Computed values

HSE06 on r2SCAN geometries predicts that a Ga atom (bonded to 4 O at 1.82 to 1.87 Å) (the higher in coupling of 2 such) in low-density amorphous InGaZnO4 (5.24 g/cm³) (melt-quench model no. 6, without defects) (remark: such values missed their lab check; a learned potential made the glass) has a quadrupole coupling C_Q of ⁷¹Ga of 16.4 MHz.

PBEsol + a Boltzmann size-effect model gives Pt2CuIn [P4/mmm, no. 123] (monocrystalline, zero surface specularity, mean over crystallographic orientations) (remark: not checked against measurements; its bulk resistivity comes from a calculation that missed its lab check) a square-wire resistivity at 295 K (5 nm wide) of 39.6 μΩ cm, a square-wire resistivity at 295 K (10 nm wide) of 23.8 μΩ cm, a square-wire resistivity at 295 K (20 nm wide) of 15.6 μΩ cm and a square-wire resistivity at 295 K (50 nm wide) of 10.7 μΩ cm.

RPBE at r2SCAN's lattice gives C on O's site next to Si on Hf's site in monoclinic HfO2 [P21/c] (charge +3, at a 3-fold site of O, C1 symmetry, local vibrational mode: the highest of 2, mainly a stretch of O-C) (remark: its lab check passed, but had no case like this) a harmonic wavenumber of 1244 cm-1.

LAK on r2SCAN geometries gives an O atom (bonded to 2 In and 1 Zn; 3.19 Å from the defect) at an O vacancy holding one H (charge +1; as H on metal; the missing O was bonded to 1 Ga and 3 Zn; nearest metals Ga at 1.7 Å, Zn at 2.1 Å, Zn at 2.4 Å, Zn at 2.8 Å and Zn at 3.3 Å) in In-Ga-Zn oxide (amorphous, 1:3:6 metal atomic ratio) (remark: such values missed their lab check; a learned potential made the glass) a quadrupole coupling C_Q of ¹⁷O of 5.36 MHz.

r²SCAN gives S at the Σ11 (113)[1-10] symmetric tilt grain boundary in fcc Rh (one solute atom per 0.84 nm²) (remark: not checked against measurements) a free-surface segregation energy from a substitutional site in bulk Rh (negative if bound) (solute at its most stable site on either fracture surface) of -3.72 eV.

LAK on r2SCAN geometries gives an O atom (bonded to 3 In and 1 Zn at 2.07 to 2.34 Å) in amorphous oxide of In and Zn in the atomic ratio 1:1 (melt-quench model no. 4, without defects) (remark: such values missed their lab check; a learned potential made the glass) a quadrupole coupling C_Q of ¹⁷O of 2.31 MHz.

transition-state theory on optB88-vdW//r2SCAN+rVV10 predicts that the reaction aniline → NHPh* + H* (by N-H scission, with the H going to the surface's O) on O-precovered Ru(0001) (θ = 0.25 ML, hcp hollows, 2×2 structure) (1.01 nm² supercell, gas pressure 10 Pa) (remark: r2SCAN+rVV10 missed its lab check on sticking probabilities; the product can fall back, so it assumes a further step that takes 1 s; the saddle may be that of another motion; with estimated vibrations) has a log10 of the net rate per site in s⁻¹, ignoring competing reactions (150 °C) of -8.7, a log10 of the net rate per site in s⁻¹, ignoring competing reactions (250 °C) of -7.1, a log10 of the net rate per site in s⁻¹, ignoring competing reactions (350 °C) of -7.3 and a log10 of the net rate per site in s⁻¹, ignoring competing reactions (450 °C) of -8.2.

DD-RSH-CAM gives interstitial Ar in wurtzite GaN [P63mc] (remark: the carriers may be the host's own; a lower state may be missing; this method missed its lab check) a highest stable charge of 2 e and a lowest stable charge of 0.00 e.

r2SCAN with half a core hole gives an O atom (neighbours Zn at 1.80 Å (which has 3 O), In at 2.07 Å (6 O), In at 2.14 Å (6 O)) in In-Ga-Zn oxide (amorphous, 4:2:3 metal atomic ratio) (defect-free quenched configuration #1, spectral broadening 1 eV, measured ZnO peak used as the energy calibration standard) (remark: such values missed their lab check; a learned potential made the glass) an onset of the O K-edge absorption (where the cross-section reaches 0.25 Mb) of 531.51 eV, a centroid of the O K-edge absorption (over 528 to 548 eV) of 538.47 eV, a peak energy of the O K-edge absorption (1st of 3 peaks) of 534.1 eV, a peak energy of the O K-edge absorption (2nd of 3 peaks) of 541.1 eV and a peak energy of the O K-edge absorption (3rd of 3 peaks) of 547.0 eV.

harmonic transition-state theory on r2SCAN+rVV10//rev-vdW-DF2 gives MoO2Br2(ads) → MoOBr2(ads) + O(ads) on Mo(110) at a CH3 precoverage of 7.1 nm⁻² (lateral cell area: 1.12 nm²) (remark: the same calculation in rev-vdW-DF2 missed its lab check on clean surfaces' barriers; may be too fast, as any rise to the separated fragments isn't counted) a log10 of the forward rate constant in s⁻¹ (200 °C) of 3.2, a log10 of the forward rate constant in s⁻¹ (300 °C) of 4.9, a log10 of the forward rate constant in s⁻¹ (400 °C) of 6.1 and a log10 of the reaction probability per collision from the gas (300 °C, if the layer doesn't block it) of 0.0.

r²SCAN gives an In atom (bonded to 5 O; 2.99 Å from the defect) at interstitial H (charge -1; as a hydroxyl; nearest metals Ga at 2.5 Å, In at 2.7 Å, In at 3.0 Å, In at 3.0 Å and In at 3.3 Å) in In-Ga-Zn oxide (amorphous, 3:1:1 metal atomic ratio) (remark: not checked against measurements; a learned potential made the glass; it may ionize in a larger cell; metals trap two of the electrons, and in HSE06 such forms are almost never as stable as charge +1; includes a lasting rearrangement of the glass; without the cell's charged background, about 0.2 eV higher per unit of positive charge; with the core hole its sign may differ) an initial-state In 1s binding-energy shift (relative to its element's mean in the defect-free film) of 0.07 eV and an initial-state In 1s binding-energy shift (relative to the same atom without the defect) of -0.27 eV.

ωB97M-V//r2SCAN+rVV10 gives AlMe2(OiPr) adsorbed on α-cristobalite SiO2(101) with 4.9 single silanols per nm² (0.61 intact molecules per nm²) (remark: the same calculation in r2SCAN+rVV10 missed its lab check; counts from the monomer, though the vapour can be largely dimers) an adsorption energy (negative if bound) of -1.61 eV.

harmonic transition-state theory on optB88-vdW//rev-vdW-DF2 gives CHNCH(a) → HCN(a) + CH(a), CoAl(110), Al/Co termination (remark: the same calculation in rev-vdW-DF2 missed its lab check on barriers) a log10 of the forward rate constant in s⁻¹ (200 °C) of 8.1, a log10 of the forward rate constant in s⁻¹ (300 °C) of 9.1, a log10 of the forward rate constant in s⁻¹ (400 °C) of 9.8 and a log10 of the backward rate constant in s⁻¹ (300 °C, per site at unit coverages) of -2.9.

PBEsol on HSE06 geometries predicts that a C interstitial (C_i) in alpha-Al2O3 (charge +3, spin 1/2, about C1 symmetry, nucleus: Al with 6 O at 1.83 to 2.05 Å, 2.36 Å from the atom with the most spin) (remark: a lower, rearranged state exists; the isotropic part lacks core polarization) has an isotropic ²⁷Al hyperfine coupling a of -5.07 MHz and an axial ²⁷Al hyperfine coupling b (A∥ = a + 2b) of 1.13 MHz.

r²SCAN predicts that cleavage along the (211) plane of NiAl [Pm-3m, no. 221] (for a stepped cleave in a cell measuring 4.95 by 8.09 Å) (remark: not checked against measurements) has a relaxed work of separation (both faces together, for the lowest structure found in r2SCAN) of 4.16 J/m².

r2SCAN ΔSCF on r2SCAN+rVV10 geometries predicts that a Ga atom (in C2H5Ga; bonded to C, and to O and 2 Ir of the surface) of reacted GaEt3 (split into C2H5Ga (on Ir and O), C2H5 (on O) and C2H5 (on Ir)) on Ir(111) with a quarter monolayer of O adsorbed at fcc hollows in a (2×2) pattern (adsorbed at an areal density of 0.98/nm²) (remark: its lab check passed, but had no case like this; its calibration, in a metal, may not carry over; other products may be lower) has a core-level Ga 2p3/2 binding energy (from the Fermi level, calibrated to one measured line) of 1116.08 eV.

PBEsol + harmonic transition-state theory on rescaled r2SCAN geometries and vibrations gives interstitial H (H_i) diffusion in WN [Pm-3m, no. 221] (H2 pressure of 1 bar, dilute-solution approximation, neglecting tunneling and compound formation) (remark: not checked against measurements) a log10 of the permeability in atoms/(m s) (400 °C) of 8.4 and a log10 of the permeability in atoms/(m s) (800 °C) of 12.6.

binary-encounter-Bethe (BEB) theory on Hartree-Fock orbitals with an ωB97M-V threshold predicts that gaseous SiMe2(SH) (name: dimethyl(sulfanyl)silicon) (remark: not checked against measurements) has an electron-impact ionization rate coefficient (Maxwellian electrons, kT = 2 eV) of 7.4e-16 m³/s, an electron-impact ionization rate coefficient (Maxwellian electrons, kT = 3 eV) of 4.3e-15 m³/s, an electron-impact ionization rate coefficient (Maxwellian electrons, kT = 5 eV) of 2.3e-14 m³/s and an electron-impact ionization rate coefficient (Maxwellian electrons, kT = 10 eV) of 1e-13 m³/s.

r2SCAN+rVV10 predicts that a single Cu adatom on bare AlN(10-10) (remark: this method missed its lab check on barriers) has a hopping diffusion barrier in the easiest direction of 0.566 eV and a hopping diffusion barrier in the second easiest direction of 1.267 eV.

LAK on r2SCAN geometries gives an O atom (bonded to 3 Ga; 2.50 Å from the defect) at an O vacancy holding one H (charge -1; as H on metal; the missing O was bonded to 2 In and 1 Ga; nearest metals Ga at 1.5 Å, In at 2.0 Å, In at 2.4 Å, Ga at 3.0 Å and Ga at 3.4 Å) in amorphous In-Ga oxide (In:Ga = 1:2) (remark: such values missed their lab check; a learned potential made the glass; metals trap two of the electrons, and in HSE06 such forms are almost never as stable as charge +1) a quadrupole coupling C_Q of ¹⁷O of 5.88 MHz.

r2SCAN with semicore states gives a Ga atom (bonded to 5 O at 1.86 to 1.98 Å) in glassy Ga2O3 (melt-quench model no. 3, without defects) (remark: such values missed their lab check; a learned potential made the glass) a quadrupole coupling C_Q of ⁷¹Ga of 11.1 MHz.

B3LYP-D4/C-PCM gives the second intermediate in the aqueous cleavage of the Si-Si bond of Si(OH)-Si across the dimer of a nine-atom cage cut from Si(100) and capped with H (a cluster model of silicon) by F⁻ (3 further explicit waters, etchant at 1 mol/L, associative path; at this point: with the bond broken and a new group on the center) a Si-Si distance (bond to the leaving group) of 4.469 Å, a Si-F distance (new bond) of 1.651 Å and an angle between the new bond and the bond to the leaving group of 158 degrees.

HISS predicts that an interstitial O2 molecule in 1:2:1 amorphous In-Ga-Zn oxide (ratio In:Ga:Zn) (site bordering a void, geometry at charge 0: spin-triplet O2, one O without metal bonds, the other with d(O–Zn) = 2.46 Å) (remark: a learned potential made the glass; not checked against measurements, and a related check on crystals missed; one site in one model) has a transition level below conduction band (0/-2) of 1.03 eV, a transition level below conduction band (0/-1) of 1.00 eV and a transition level below conduction band (-1/-2) of 1.06 eV.

DD-r2SCAN predicts that a Ti interstitial (Ti_i) in diamond cubic Si [Fd-3m, no. 227] (spin state with total moment 3 μB for defect charge +1 and 2 μB for defect charge 0) (remark: this level is far from its measurements; such values missed their lab check) has an emission width at 0 K (electron capture at charge +1) of 0.07 eV and an emission width at 0 K (hole capture at charge 0) of 0.09 eV.